r2SCAN+rVV10 run on a-Al–La–O (23.6 at.% Al, 16.4 at.% La and 60 at.% O) (remark: a learned potential made the glass) finished: c_v (harmonic, 100 K) = 0.191 J/g·K, c_v (harmonic, 150 K) = 0.287 J/g·K, c_v (harmonic, 200 K) = 0.363 J/g·K, c_v (harmonic, 250 K) = 0.422 J/g·K, c_v (harmonic, 300 K) = 0.467 J/g·K, c_v (harmonic, 400 K) = 0.527 J/g·K
r2SCAN+rVV10 run on a-Al–Si–B–O–N (14.9 at.% Al, 13.3 at.% Si, 12.1 at.% B, 45.4 at.% O and 14.3 at.% N) (remark: a learned potential made the glass) finished: c_v (harmonic, 500 K) = 1.05 J/g·K, c_v (harmonic, 600 K) = 1.12 J/g·K
r2SCAN+rVV10 run on a-Ta–Si–Hf–O (17.6 at.% Ta, 7.6 at.% Si, 5.2 at.% Hf and 69.6 at.% O) (remark: a learned potential made the glass) finished: c_v (harmonic, 500 K) = 0.394 J/g·K, c_v (harmonic, 600 K) = 0.411 J/g·K
r²SCAN run on FeSiB metallic glass (atomic ratio Fe:Si:B = 67:9:24) (remark: a learned potential made the glass) finished: c_v (harmonic, 100 K) = 0.230 J/g·K, c_v (harmonic, 150 K) = 0.341 J/g·K, c_v (harmonic, 200 K) = 0.412 J/g·K, c_v (harmonic, 250 K) = 0.458 J/g·K, c_v (harmonic, 300 K) = 0.489 J/g·K, c_v (harmonic, 400 K) = 0.526 J/g·K
r2SCAN+rVV10 run on a-Hf–Al–Ti–O (23.7 at.% Hf, 6.2 at.% Al, 4.5 at.% Ti and 65.6 at.% O) (remark: a learned potential made the glass) finished: c_v (harmonic, 100 K) = 0.127 J/g·K, c_v (harmonic, 150 K) = 0.194 J/g·K, c_v (harmonic, 200 K) = 0.250 J/g·K, c_v (harmonic, 250 K) = 0.292 J/g·K, c_v (harmonic, 300 K) = 0.323 J/g·K, c_v (harmonic, 400 K) = 0.364 J/g·K
r2SCAN+rVV10 run on a-Ta–Y–Ti–O (18.9 at.% Ta, 11.2 at.% Y, 1.9 at.% Ti and 67.9 at.% O) (remark: a learned potential made the glass) finished: c_v (harmonic, 500 K) = 0.396 J/g·K, c_v (harmonic, 600 K) = 0.409 J/g·K
r2SCAN+rVV10 run on a-La–Sc–Ti–Zr–O (13 at.% La, 9.6 at.% Sc, 8.5 at.% Ti, 5.9 at.% Zr and 62.9 at.% O) (remark: a learned potential made the glass) finished: c_v (harmonic, 100 K) = 0.192 J/g·K, c_v (harmonic, 150 K) = 0.294 J/g·K, c_v (harmonic, 200 K) = 0.370 J/g·K, c_v (harmonic, 250 K) = 0.425 J/g·K, c_v (harmonic, 300 K) = 0.464 J/g·K, c_v (harmonic, 400 K) = 0.512 J/g·K
r2SCAN+rVV10 run on a-Zn–In–O (30.4 at.% Zn, 15.7 at.% In and 53.9 at.% O) (remark: a learned potential made the glass) finished: c_v (harmonic, 500 K) = 0.493 J/g·K, c_v (harmonic, 600 K) = 0.505 J/g·K
r2SCAN+rVV10 run on a-Pb–Ba–Bi–O (24.4 at.% Pb, 19.5 at.% Ba, 4.9 at.% Bi and 51.2 at.% O) (remark: a learned potential made the glass) finished: c_v (harmonic, 100 K) = 0.147 J/g·K, c_v (harmonic, 150 K) = 0.184 J/g·K, c_v (harmonic, 200 K) = 0.207 J/g·K, c_v (harmonic, 250 K) = 0.222 J/g·K, c_v (harmonic, 300 K) = 0.232 J/g·K, c_v (harmonic, 400 K) = 0.243 J/g·K
r2SCAN+rVV10 run on a-Sr–Ta–Zr–O (14.1 at.% Sr, 11.2 at.% Ta, 10.8 at.% Zr and 63.8 at.% O) (remark: a learned potential made the glass) finished: c_v (harmonic, 100 K) = 0.170 J/g·K, c_v (harmonic, 150 K) = 0.243 J/g·K, c_v (harmonic, 200 K) = 0.298 J/g·K, c_v (harmonic, 250 K) = 0.338 J/g·K, c_v (harmonic, 300 K) = 0.368 J/g·K, c_v (harmonic, 400 K) = 0.405 J/g·K
r2SCAN+rVV10 run on a-Si–Mg–P–O (26.1 at.% Si, 7.1 at.% Mg, 2.1 at.% P and 64.7 at.% O) (remark: a learned potential made the glass; the cells have voids) finished: c_v (harmonic, 500 K) = 0.986 J/g·K, c_v (harmonic, 600 K) = 1.05 J/g·K
r2SCAN+rVV10 run on a-B–Al–Si–O (16.4 at.% B, 12.2 at.% Al, 9.5 at.% Si and 61.9 at.% O) (remark: a learned potential made the glass; the cells have voids) finished: c_v (harmonic, 500 K) = 1.08 J/g·K, c_v (harmonic, 600 K) = 1.15 J/g·K
r2SCAN+rVV10 run on a-Al–Hf–O (37.6 at.% Al, 2 at.% Hf and 60.4 at.% O) (remark: a learned potential made the glass) finished: c_v (harmonic, 100 K) = 0.196 J/g·K, c_v (harmonic, 150 K) = 0.349 J/g·K, c_v (harmonic, 200 K) = 0.487 J/g·K, c_v (harmonic, 250 K) = 0.601 J/g·K, c_v (harmonic, 300 K) = 0.692 J/g·K, c_v (harmonic, 400 K) = 0.816 J/g·K
r²SCAN run on amorphous Ti39Zr32W29 (remark: a learned potential made the glass; some cells are partly ordered) finished: c_v (harmonic, 500 K) = 0.242 J/g·K, c_v (harmonic, 600 K) = 0.243 J/g·K
r2SCAN+rVV10 run on a-GeAsSe (atomic ratio Ge:As:Se = 45:6:49) (remark: a learned potential made the glass) finished: c_v (harmonic, 500 K) = 0.322 J/g·K, c_v (harmonic, 600 K) = 0.324 J/g·K
r2SCAN+rVV10 run on a-SiN:H (70 at.% Si, 19 at.% N and 11 at.% H, ρ = 2.304 g/cm³) (remark: a learned potential made the glass) finished: c_v (harmonic, 500 K) = 0.927 J/g·K, c_v (harmonic, 600 K) = 0.969 J/g·K